Si0.46C0.25N0.19H0.1 glass (ρ = 2.580 g/cm³) | r²SCAN+rVV10 (remark: a learned potential made the glass) | mean Born charge (C): -2.52 e | mean Born charge (H): -0.53 e | mean Born charge (N): -2.82 e | mean Born charge (Si): 2.66 e
TiO2-Nb2O5-Sc2O3-ZrO2 glass (molar ratio 74.3:13.8:6:6) | r²SCAN+rVV10 (remark: a learned potential made the glass) | mean Born charge (Nb): 6.57 e | mean Born charge (O): -2.63 e | mean Born charge (Sc): 4.23 e | mean Born charge (Ti): 5.17 e | mean Born charge (Zr): 5.72 e
amorphous Hf56Si29Sc15 oxide | r²SCAN+rVV10 (remark: a learned potential made the glass) | mean Born charge (Hf): 4.80 e | mean Born charge (O): -2.21 e | mean Born charge (Sc): 3.75 e | mean Born charge (Si): 3.49 e
La2O3-Al2O3-ZrO2-HfO2 glass (molar ratio 66.7:13.5:10.8:9) | r²SCAN+rVV10 (remark: a learned potential made the glass) | mean Born charge (Al): 2.64 e | mean Born charge (Hf): 4.83 e | mean Born charge (La): 4.08 e | mean Born charge (O): -2.54 e | mean Born charge (Zr): 4.88 e